First-principles data

H-terminated Si(001)-(2×1) under +3.0% biaxial strain, reaction Si2H6(g) + H* → SiH3* + SiH4(g) (exchange with a surface group; the molecule's Si atom gives one of its own H atoms to the leaving group, and takes the surface's) at a surface Si atom, 2.51 nm² surface cell
functional: transition-state theory on ωB97M-V//r2SCAN+rVV10
remark: not checked against measurements
log10 of the rate of crossing the barrier in s⁻¹ (from the gas at 1 Torr, per free site, 400 °C): -7.8
log10 of the rate of crossing the barrier in s⁻¹ (from the gas at 1 Torr, per free site, 600 °C): -5.3
log10 of the rate of crossing the barrier in s⁻¹ (from the gas at 1 Torr, per free site, 800 °C): -3.7
log10 of the rate of crossing the barrier in s⁻¹ (from the gas at 1 Torr, per free site, 1000 °C): -2.6
log10 of the rate constant of crossing the barrier in s⁻¹ (from the adsorbed state, 400 °C): -0.9
log10 of the rate constant of crossing the barrier in s⁻¹ (from the adsorbed state, 600 °C): 2.3